DFT-r2SCAN predicts that the IrBa3 (031) surface in Pnma has a surface formation energy of 0.28 J/m².
DFT-r2SCAN gives the Ti5O (310) surface in C2/c a surface formation energy of 2.27 J/m².
DFT-r2SCAN predicts that the Y4Ge2N (110) surface in I4/mmm has a surface formation energy of 1.09 J/m².
DFT-r2SCAN predicts that the (113) surface of Ti3Mo3B4 in Amm2 has a surface formation energy of 3.20 J/m².
r²SCAN+rVV10 predicts that the SnTi2O6 (10-11) surface in P-31m has a surface formation energy of 1.18 J/m².
r²SCAN+rVV10 gives the (310) surface of Tl3In5Se8 in P422 a surface formation energy of 0.37 J/m².
DFT-r2SCAN gives the GaSc2P (010) surface in Cmcm a surface formation energy of 1.00 J/m².
DFT-r2SCAN predicts that the (112) surface of Cu3AsS4 in I-42m has a surface formation energy of 0.36 J/m².
DFT-r2SCAN gives the AlYBa2Te5 (061) surface in Cmc21 (remark: may be polar) a surface formation energy of 0.45 J/m².
DFT-r2SCAN predicts that the Zr2Hf3Si4 (210) surface in P41212 has a surface formation energy of 2.17 J/m².
DFT-r2SCAN gives the (101) surface of AgZn2GaS4 in I-42m a surface formation energy of 0.56 J/m².
DFT-r2SCAN gives the double perovskite strontium aluminum niobate (110) surface a surface formation energy of 1.47 J/m².
DFT-r2SCAN predicts that the Sn3AuBa (103) surface in I4mm has a surface formation energy of 0.57 J/m².
r²SCAN+rVV10 predicts that the TaZn2N3 (100) surface in Cmc21 has a surface formation energy of 1.34 J/m².
DFT-r2SCAN predicts that the PdMg4Y (102) surface in Pmma has a surface formation energy of 1.04 J/m².
r²SCAN+rVV10 predicts that the CdCu2GeTe2Se2 (011) surface in Fmm2 has a surface formation energy of 0.52 J/m².
r²SCAN+rVV10 gives the Pb9Cl2O8F16 (01-12) surface in R-3 a surface formation energy of 0.44 J/m².
r²SCAN+rVV10 gives the MoYN3 (010) surface in Pna21 a surface formation energy of 1.66 J/m².
DFT-r2SCAN predicts that the CdCu2Sm2 (110) surface in P4/mbm has a surface formation energy of 1.21 J/m².
DFT-r2SCAN gives the (11-1) surface of V5S8 in C2/m a surface formation energy of 0.45 J/m².
DFT-PBEsol predicts that the (101) surface of Tm2CoIn8 in P4/mmm (no spin) has a surface formation energy of 1.03 J/m².
DFT-r2SCAN predicts that the Th5Ge4S (001) surface in I4/m has a surface formation energy of 0.91 J/m².
DFT-r2SCAN gives the Bi4O4Se3 (001) surface in Cm (remark: may be polar) a surface formation energy of 0.44 J/m².
DFT-r2SCAN predicts that the (331) surface of Fe2MnGe in Fm-3m has a surface formation energy of 1.80 J/m².
r²SCAN+rVV10 predicts that the InAgGeS4 (211) surface in I-4 (remark: may be polar) has a surface formation energy of 0.54 J/m².
r²SCAN+rVV10 gives the Cu5Pt7 (010) surface in Pmm2 a surface formation energy of 2.13 J/m².
DFT-PBEsol gives the (201) surface of Sr3Zn4Al2 in C2/m a surface formation energy of 0.81 J/m².
DFT-r2SCAN gives the (001) surface of TiW2Si6 in C222 a surface formation energy of 2.12 J/m².
r²SCAN+rVV10 gives the ordered In0.75Ga0.25Te (110) surface in I-42m a surface formation energy of 0.29 J/m².
r²SCAN+rVV10 predicts that the InAu4Sb3 (0001) surface in P-6m2 has a surface formation energy of 0.57 J/m².
DFT-r2SCAN gives the W4Ta5 (107) surface in I4/mmm a surface formation energy of 3.16 J/m².
DFT-r2SCAN gives the silver metasilicate (001) surface in P212121 a surface formation energy of 0.73 J/m².